Calculated properties

Al2 Ga1 In3 Sb6 in Cm, [100] axis strained uniaxially by -1.2% / GGA-PBEsol / cell parameter a: 14.68 Å / length of lattice vector b: 4.493 Å / c lattice constant: 12.68 Å / density: 5.251 g/cm^3 / average distance from each atom to its closest neighbor: 2.692 Å / d_min(In–first shell): 2.776 Å